Simulation summary

Compound  Space group  Theory  Lowest q = 0 optical phonon frequency ν_opt (minus sign if imaginary) [cm-1]
Bi2Ga4SeSn  I-42m  SevenNet-l3i5+D3(BJ) (machine-learned potential)  21.82